First-principles data

Within DFT (PBE), a rock-salt PbSe(110) slab (Fm-3m) (d_slab = 19.8 Å) is found to have an ionization potential of 4.47 eV.
Within vdW-DF-C09, an isolated sheet of GeBiSbTe4 (R3m) (2-layer stack) (remark: doubtful) is found to have an ionization potential of 4.81 eV.
The (11-20) surface of K4ZnP2 (R-3m) (11.3 Å film) was studied in hybrid DFT (HSE06), where its ionization potential equals 2.98 eV.
Within BLYP, the (10-10) surface of 4H-SiC (P63mc) (10.7 Å film, hydrogen-capped) is found to have an ionization potential of 4.84 eV.
Within HSE03, a thin (110)-oriented layer of InAs (~9 Å thick, outermost As replaced by P) is found to have an ionization potential of 5.38 eV.
Within PBE+D3(BJ), a sheet of BiSbTe3 (R3m) (1 layer) (remark: doubtful) is found to have an ionization potential of 5.04 eV.
Within r²SCAN+rVV10, an isolated sheet of CrBr2 (C2/m) (1-layer slab) (remark: not the ground state) is found to have an ionization potential of 5.29 eV.
a CuPt-ordered GaP0.5As0.5(11-20) slab (R3m) (d_slab = 7.8 Å) was studied in DFT-LDA, where its ionization potential equals 5.35 eV.
an ordered InAs0.6Sb0.4(11-20) slab (R3m) (d_slab = 6.6 Å) was studied in DFT (PBEsol), where its ionization potential equals 4.78 eV.
an ordered Hg0.8Zn0.2Te(100) slab (Imm2) (d_slab = 4.5 Å) was studied in DFT (PBE), where its ionization potential equals 4.93 eV.
Within DFT (r2SCAN), a C(111) slab (Fd-3m) (H-capped slab of thickness 10.3 Å) is found to have an ionization potential of 3.60 eV.
The (010) surface plane of scotlandite (PbSO3) (d_slab = 10.6 Å) was studied in HSE06@PBE, where its ionization potential equals 6.92 eV.
Within HSE06@PBE, a thin (0001)-oriented layer of Ga2O3 (~9 Å thick, outermost Ga replaced by Y) is found to have an ionization potential of 3.91 eV.
A sheet of In3AlGa2Se6 was studied in hybrid DFT (HSE06) (remark: doubtful), where its ionization potential equals 6.64 eV.
Within HSE06@PBE, an ordered Ga0.5Al0.5BN2(11-20) slab (P3m1) (d_slab = 7.2 Å) is found to have an ionization potential of 5.92 eV.
Within hybrid DFT (HSE06), an isolated sheet of MoS2 (biaxially strained in-plane by +1.2%) is found to have an ionization potential of 6.37 eV.
Within r²SCAN+D3(BJ), a sheet of InGaS2 (R3m) (3 layers) (remark: doubtful) is found to have an ionization potential of 6.60 eV.
Within HSE06@PBE, the (100) surface of SrHBr (P4/nmm) (12.5 Å film) is found to have an ionization potential of 5.94 eV.
An isolated sheet of WSSe (R3m) (1-layer slab) was studied in PBE+D3(BJ) (remark: doubtful), where its ionization potential equals 5.73 eV.
An isolated sheet of SnGeS3 (P21/c) (2-layer stack) was studied in rev-vdW-DF2, where its ionization potential equals 5.72 eV.
an ordered Mg0.25Zn0.75S0.75Se0.25(010) slab (Cm) (d_slab = 9.7 Å) was studied in DFT (PBEsol), where its ionization potential equals 6.08 eV.
Within hybrid DFT (HSE06), an isolated sheet of Ga5InTe6 (Cm) (1-layer slab) is found to have an ionization potential of 5.35 eV.
Within HSE06@PBE, an ordered BeCd0.5Zn0.5Te1.5Se0.5(010) slab (Cm) (d_slab = 8.2 Å) is found to have an ionization potential of 5.96 eV.
Within DFT (PBEsol), a zinc-blende AlP(110) slab (F-43m) (d_slab = 5.8 Å) is found to have an ionization potential of 5.59 eV.
Within DFT (PBE), an ordered Hf0.5Ti0.5O2(001) slab (P21) (d_slab = 5.1 Å) is found to have an ionization potential of 4.56 eV.
An isolated sheet of PbBrI (R3m) (2-layer stack) was studied in rev-vdW-DF2 (remark: doubtful), where its ionization potential equals 6.55 eV.
an ordered In0.75Ga0.25P(010) slab (Cm) (d_slab = 8.2 Å) was studied in r²SCAN+rVV10, where its ionization potential equals 5.51 eV.
Within hybrid DFT (HSE06), a (100) film of MgZn2Te3 (about 11 Å thick ({110} on the underlying cubic axes)) is found to have an ionization potential of 5.90 eV.
Within hybrid DFT (HSE06), In_Pt in a sheet of PtSe2 (14.3% In substitution) is found to have an ionization potential of 6.19 eV.
a chalcopyrite MgSiN2(110) slab (d_slab = 8.2 Å) was studied in PW91, where its ionization potential equals 5.34 eV.
An isolated sheet of InSbSeTe2 (R3m) (1-layer slab) was studied in PBEsol+D3(BJ) (remark: doubtful), where its ionization potential equals 5.37 eV.
Within hybrid DFT (HSE06), an AlIn2As2Sb(010) slab (Imm2) (d_slab = 8.6 Å) is found to have an ionization potential of 5.07 eV.